Calculated properties

InAlCl$_{6}$, ultrathin sheet by HSE → calculated largest energy gap near the Fermi level 5.399 eV, calculated gap between the highest occupied and lowest unoccupied levels 5.399 eV
MgHgZn$_{2}$Te$_{4}$ (P3m1), V$_{\mathrm{Te}}^{0}$ defect (next to 3 Hg and 1 Zn), 32-atom supercell by HSE → calculated largest energy gap near the Fermi level 0.735 eV, calculated gap between the highest occupied and lowest unoccupied levels 0.735 eV
HgZn$_{2}$SSe$_{2}$ (Pm), O$_{\mathrm{i}}^{0}$ defect, 24-atom supercell by r2SCAN+rVV10 → calculated largest energy gap near the Fermi level 1.370 eV, calculated gap between the highest occupied and lowest unoccupied levels 1.370 eV
KRhTe$_{2}$ (R$\bar{3}$m) by MVS → calculated largest energy gap near the Fermi level 0.919 eV, calculated gap between the highest occupied and lowest unoccupied levels 0.919 eV
ramsdellite TiO2 (Pnma), Hf substituting for Ti, 1 in 8 by B3LYP → calculated largest energy gap near the Fermi level 4.470 eV, calculated gap between the highest occupied and lowest unoccupied levels 4.470 eV; vs lab value: undoped TiO2 (phase not stated): band gap = 3.2 eV (bulk)
NaBa3NbO6 (R-3c), neutral Nb vacancy, 44-atom cell by DD-RSH-CAM (remark: doubtful) → calculated largest energy gap near the Fermi level 2.293 eV
Zn2Sn2P3Sb (C2) by HSE → calculated largest energy gap near the Fermi level 1.091 eV, calculated gap between the highest occupied and lowest unoccupied levels 1.091 eV
HgZn$_{6}$Te$_{7}$ (P1), Zn$_{\mathrm{Te}}^{0}$ defect (site 6 of 7), 28-atom supercell by DSH → calculated largest energy gap near the Fermi level 0.779 eV, calculated gap between the highest occupied and lowest unoccupied levels 0.779 eV
InGa$_{2}$Al$_{5}$N$_{8}$ (Pmm2), V$_{\mathrm{Al}}^{0}$ defect (site 3 of 4), 32-atom supercell by HSE → calculated largest energy gap near the Fermi level 2.739 eV, calculated gap between the highest occupied and lowest unoccupied levels 0.000 eV, net μ$_{spin}$ per cell 3 μB, largest single-site spin moment (m$_{max}$) 0.421 μB
CdZn$_{2}$S$_{2}$Se (R3m), V$_{\mathrm{Se}}^{0}$ defect, 24-atom supercell by MS-B86bl → calculated largest energy gap near the Fermi level 1.653 eV, calculated gap between the highest occupied and lowest unoccupied levels 1.653 eV
W3MoS2Se6 (P-6m2), I substituting for S, 1 in 6 by LDA → calculated largest energy gap near the Fermi level 0.403 eV, calculated gap between the highest occupied and lowest unoccupied levels 0.000 eV
tavorite LiFeSO4F (P-1), V substituting for S, 1 in 4 by r²SCAN → calculated largest energy gap near the Fermi level 1.871 eV, calculated gap between the highest occupied and lowest unoccupied levels 0.000 eV